First-principles data

- CdMgSTe in I-4m2: PBEsol+D3(BJ) density of states within about 0.2 eV of the Fermi energy 0.123 states/eV per atom
- Sc2Pd6B in Fm-3m: PET-MAD-S 1.6 (machine-learned potential) Hill-averaged shear modulus GH 41.87 GPa, Young's modulus (Voigt–Reuss–Hill average) 113.6 GPa, stiffness matrix element C11 198.9 GPa, stiffness matrix element C12 99.38 GPa, stiffness matrix element C44 37.31 GPa, Poisson's ratio (Voigt–Reuss–Hill average) 0.357
- C26H10N4O4 in P-1: HISS+SOC calculated lowest direct band-gap energy E_dir 0.835 eV
- In2Pd6B in Fm-3m: DFT-r2SCAN Poisson's ratio (Voigt–Reuss–Hill average) 0.402, longitudinal wave velocity of the polycrystalline aggregate 4.409 km s⁻¹, transverse wave speed cT in a polycrystalline solid 1.789 km s⁻¹, θD from the mean sound velocity 243.4 K